BaZrO3 [I4/mcm, tetragonal], zirconium-site hafnium (Hf_Zr), 1 of 8 replaced by WC -> calculated widest gap near the Fermi level 3.087 eV, calculated gap between filled and empty levels 3.087 eV [experimental value: undoped BaZrO3 (cubic perovskite, Pm-3m): band gap 5.3 eV]
Ta2NbWS8 [P3m1, trigonal], sulfur-site phosphorus (P_S) (site 4 of 8), 1 of 32 replaced by r²SCAN+rVV10 (remark: doubtful: the cells may differ in a second way, such as a distortion that only some of them made, so their differences needn't come from the stated change) -> density of states within about 0.4 eV of the Fermi level 0.472 states/eV per atom
ScPd6Ga2 [C2/m, monoclinic] by r²SCAN+SOC -> calculated band gap 0.00 eV
AsP3Se6 [Cm, monoclinic] by HSE06+D3 -> volume 23.1 Å³ per atom
LaVO4(001) surface [I4_1/a, tetragonal], 11.9 Å thick layer by MACE-MPA-0 (machine-learned potential) -> surface energy 0.69 J/m²
BaO8Cl2 [Fddd, orthorhombic], oxygen-site fluorine (F_O) (2-fold site), 1 of 32 replaced by SevenNet-0 (machine-learned potential) -> substitution energy -0.97 eV
La2RuN3 [Immm, orthorhombic], neutral lanthanum vacancy (V_La), periodic cell with 30 atoms by r²SCAN+SOC -> density of states within about 0.4 eV of the Fermi level 0.656 states/eV per atom
Hf10NiPd [C2/m, monoclinic] by r²SCAN -> mean distance from Pd to its 8 nearest neighbours 2.852 Å, mean distance from Ni to its 8 nearest neighbours 2.801 Å
Fe5Si [P-3m1, trigonal] by DFT-LDA (remark: doubtful: it includes the strain energy of another functional's geometry) -> energy of formation -0.26 eV per atom
SrZnGa2(001) surface [Cmcm, orthorhombic], 10.1 Å thick layer by MACE-MPA-0 (machine-learned potential) -> surface energy 0.76 J/m²
BaGa3Si [I4mm, tetragonal] by BEEF-vdW -> density of states within about 0.4 eV of the Fermi level 0.274 states/eV per atom
V4W3 [I4/mmm], (101) surface, 9.1 Å film by HSE (remark: doubtful: it includes the strain energy of another functional's geometry) -> surface energy 3.47 J/m²
Hf7TiC8 [R-3m, rhombohedral], hafnium-site zirconium (Zr_Hf) (site 2 of 4), 1 of 21 replaced by r²SCAN+SOC (remark: doubtful: it includes the strain energy of another functional's geometry) -> substitution energy 0.19 eV
Sc5SiSe4 [I4/m], (100) surface, 4.3 Å film by GGA-PBEsol -> work function 3.28 eV
Cr2Co5Ir [I4/mmm, tetragonal] by HISS (remark: doubtful: the cell isn't fully relaxed) -> volume 13.3 Å³ per atom
ScAsTe(100) surface [P4/nmm, tetragonal], 3.9 Å thick layer by r²SCAN -> ionization potential 5.22 eV
Ca2RuCuO6 [R3, rhombohedral] by GGA-PBEsol -> energy of formation -1.78 eV per atom
A15 Mo3Al [Pm-3n, cubic], aluminum-site indium (In_Al), 1 of 8 replaced by HSE -> density of states within about 0.4 eV of the Fermi level 0.369 states/eV per atom
Mg4Pd2GaAl [P-6m2], (11-20) surface, 10.9 Å film by r²SCAN+SOC (remark: doubtful: it includes the strain energy of another functional's geometry) -> surface energy 1.20 J/m²
La5Zn3 [P4/mmm, tetragonal], zinc-site gallium (Ga_Zn) (site 1 of 2), 1 of 12 replaced by r²SCAN+SOC (remark: doubtful: it includes the strain energy of another functional's geometry) -> substitution energy -0.56 eV
LaZnAl [Pnma, orthorhombic] by r²SCAN+SOC (remark: doubtful: it includes the strain energy of another functional's geometry) -> energy of formation -0.49 eV per atom
YInSe2(11-20) surface [R3m, rhombohedral], 8.1 Å thick layer by GGA-PBEsol -> electron affinity 3.22 eV
Sc6RuP2 [P31m, trigonal], neutral scandium vacancy (V_Sc) (12-fold site), 27 atoms per supercell, pure elements as reference by BEEF-vdW (remark: doubtful: it includes the strain energy of another functional's geometry) -> defect formation energy 1.41 eV
CaIrSn [P4/nmm, tetragonal] by TASK -> calculated band gap 0.00 eV
YPd2ZnGa2(11-20) surface [P-3m1, trigonal], 8.5 Å thick layer by GGA-PBEsol -> work function 4.31 eV
NbRuIr2 [P4/mmm] by r²SCAN -> lattice constant a 3.880 Å, lattice constant c 3.907 Å
Co3Pd(100) surface [I4/mmm, tetragonal], 7.2 Å thick layer by r²SCAN+rVV10 -> work function 4.63 eV
CuGe(11-20) surface [P6_3/mmc, hexagonal], 11.3 Å thick layer by GGA-PBEsol -> density of states within about 0.2 eV of the Fermi level 0.395 states/eV per atom
Hf5WCu2 [Fmmm] by BEEF-vdW -> density of states within about 0.4 eV of the Fermi level 0.984 states/eV per atom
CdHg2Te3 [Pmm2, orthorhombic], tellurium-site antimony (Sb_Te) (site 3 of 4), dopant: Sb, 8.33% by r²SCAN -> lattice constant a 4.635 Å, lattice constant b 14.00 Å, lattice constant c 6.516 Å, mean distance from the doped site to its 4 nearest neighbours 2.742 Å, change in volume per atom -0.541 %
Hf2TaNbGe2 [Immm], (100) surface, 5.7 Å film by r²SCAN+SOC -> density of states within about 0.2 eV of the Fermi level 0.999 states/eV per atom
SrGa2O4 [Ama2, orthorhombic], oxygen-site nitrogen (N_O) (site 1 of 3), 1 of 24 replaced by r²SCAN -> substitution energy 5.06 eV